Simulation summary

CaO$_{4}$Pu in R$\bar{3}$m, #166 | M06-SX | magnetization M 0.33 μ_B/atom
Cl$_{6}$MnTi in R$\bar{3}$, #148 | HSE06 hybrid DFT | magnetization M 0.62 μ_B/atom
Cu$_{2}$S$_{5}$Sr$_{2}$U in C2/m, #12 | BEEF-vdW | magnetization M 0.20 μ_B/atom
MnAu2Sn in Fm-3m | PBEsol+SOC | magnetization M 1.04 μ_B/atom
MgO$_{3}$V in Cmcm, #63, under biaxial strain of -3% in the (010) plane | HSE06 hybrid DFT | magnetization M 0.20 μ_B/atom
CrCu$_{3}$ in I4/mmm, #139 | r2SCAN meta-GGA (remark: not the ground state) | magnetization M 1.00 μ_B/atom
Co$_{2}$NiPd$_{3}$ in C2/m, #12 | r2SCAN-L | magnetization M 0.93 μ_B/atom
Co$_{4}$In$_{3}$Y$_{2}$ in P$\bar{3}$m1, #164 | AM05 | magnetization M 0.34 μ_B/atom
wolframite-type MoNiO$_{4}$, parallel spins | GGA-PBEsol | magnetization M 0.33 μ_B/atom
RePtS3Se in P3m1 | r2SCAN meta-GGA | magnetization M 0.15 μ_B/atom
F$_{5}$FrKMn in Pmmm, #47 | r2SCAN meta-GGA | magnetization M 0.00 μ_B/atom
Ag$_{9}$NiTa$_{2}$ in P4/mmm, #123, cell parameters taken from Ta$_{2}$Pt$_{9}$Ni | HISS (remark: doubtful) | magnetization M 0.40 μ_B/atom
CaFe$_{2}$Si$_{2}$ in I4/mmm, #139, uniaxial strain ∥ [001]: -1% | PBEsol+SOC | magnetization M 0.24 μ_B/atom
CsDyO$_{2}$ in R$\bar{3}$m, #166, cell parameters taken from RbDyO$_{2}$ | OFR2 | magnetization M 1.25 μ_B/atom
ClCrO, nanosheet | LDA (VWN)+U | magnetization M 1.00 μ_B/atom
Mn3Ir4Ga in Pmmm, -1.6% biaxial strain in the (001) plane | HSE06 hybrid DFT | magnetization M 1.42 μ_B/atom